Computed values

DFT-r2SCAN predicts that a neutral N vacancy defect (next to 3 Nb and 3 V) in Nb3V2C2N3 (P3m1, no. 156) (supercell size: 40 atoms) has a density of states within about 0.4 eV of the Fermi energy of 0.495 states/eV per atom.
r²SCAN+SOC predicts that Sc4InGeC2 (P-6m2, no. 187) has a density of states within about 0.4 eV of the Fermi energy of 0.348 states/eV per atom.
r²SCAN+rVV10 gives Mn substituting for Fe (site 2 of 2) in CaFe2BiO6 (R3, no. 146) (25% Mn doping) a density of states within about 0.4 eV of the Fermi energy of 0.155 states/eV per atom, a near-EF spin polarization of 30.15 %, a net spin magnetisation per cell of 17 μ_B and a maximum site-projected spin moment of 3.849 μ_B.
r²SCAN-L predicts that Ge2C (I41/amd) has a density of states within about 0.4 eV of the Fermi energy of 0.128 states/eV per atom.
vdW-DF-cx predicts that the neutral O self-interstitial in BaCuO2 (P3_121, no. 152) (supercell size: 36 atoms) has a density of states within about 0.4 eV of the Fermi energy of 0.482 states/eV per atom.
DFT (LDA) predicts that the neutral C interstitial in MgAg8Sn2 (P-1, no. 2) (supercell size: 33 atoms) has a density of states within about 0.4 eV of the Fermi energy of 0.293 states/eV per atom.
DFT-PBEsol gives a neutral Pt vacancy (next to 12 Pt) in Pt7Sn (Fm-3m) (32-atom cell) a density of states within about 0.4 eV of the Fermi energy of 1.019 states/eV per atom.
DFT (LDA) predicts that Al2PN (P4/mmm, no. 123) has a density of states within about 0.4 eV of the Fermi energy of 0.184 states/eV per atom.
r²SCAN+SOC predicts that La5CSe4 (I4, no. 79) has a density of states within about 0.4 eV of the Fermi energy of 0.459 states/eV per atom.
r²SCAN+D3(BJ)+SOC predicts that a neutral Sn interstitial in Zr6AuSn2 (P31m) (27-atom cell) has a density of states within about 0.4 eV of the Fermi energy of 0.707 states/eV per atom.
mBEEF predicts that Ga substituting for Sn in Pd2AuSnSb (P3m1, no. 156) (1/6 substitution) has a density of states within about 0.4 eV of the Fermi energy of 0.367 states/eV per atom.
DFT-PBEsol predicts that Ta2VPd9 (P4/mmm, no. 123) (remark: not the ground state) has a density of states within about 0.4 eV of the Fermi energy of 0.882 states/eV per atom, a near-EF spin polarization of 49.98 % and a maximum site-projected spin moment of 2.244 μ_B.
DFT-HSE06 gives a neutral Mg antisite on the Ba site in BaMg2Ag4Zn (R-3m, no. 166) (supercell size: 32 atoms) a density of states within about 0.4 eV of the Fermi energy of 0.341 states/eV per atom.
DFT-HSE06 gives Au substituting for Pt (8-fold site) in Y2HfPt3Si4 (P-4m2, no. 115) (1/9 substitution) a density of states within about 0.4 eV of the Fermi energy of 0.237 states/eV per atom.
DFT-HSE06 gives Au substituting for Rh in Hf2RhAl3 (R-3m, no. 166) (1/4 substitution) a density of states within about 0.4 eV of the Fermi energy of 0.502 states/eV per atom.
DFT-r2SCAN predicts that vanadium substituting for Zr in ZrTaO4 (P-1, no. 2) (1/6 substitution) has a density of states within about 0.4 eV of the Fermi energy of 0.350 states/eV per atom, a near-EF spin polarization of -23.68 % and a maximum site-projected spin moment of 2.243 μ_B.